[r2SCAN] CoNi4 [Immm]: volume = 10.5 Å³ per atom
[PBEsol] GeHfO3 [R3m]: static permittivity = 15.3
[MACE-MPA-0 (machine-learned potential)] AlCo3Mn2 [#65], (100) in-plane biaxial strain of +1.5% (remark: without LO-TO splitting): top optical phonon = 358 cm⁻¹
[PBEsol] Ge5Si2C [#156] (remark: without LO-TO splitting): top optical phonon = 729 cm⁻¹
[r2SCAN] AlCo2Sc [#225]: density of states within about 0.2 eV of the Fermi level = 0.137 states/eV per atom
[r2SCAN] Y2SiGeO7 [#11]: volume = 13.2 Å³ per atom
[rev-vdW-DF2] Te2As2S [#166], at p = 4 GPa: volume = 23.6 Å³ per atom
[HSE06] Nb2TaS2Se4 [#156] (remark: doubtful: it includes the strain energy of another functional's geometry): energy of formation = -0.98 eV per atom